Calculated properties

| Formula | Case | Method | Remark | Transition level above valence band of bixbyite In2O3 (+2/0) [eV] |
|---|---|---|---|---|
| O vacancy near the interface between amorphous Al2O3 and bixbyite In2O3(001), Al2O3 on top | 1.9 Å into the amorphous Al2O3 from interface 1 | TASK | one site in one model; one charge is only metastable; includes a wider rearrangement of the stack; a lower structure may be missing; the same calculation in HSE06 missed its lab check | 3.93 |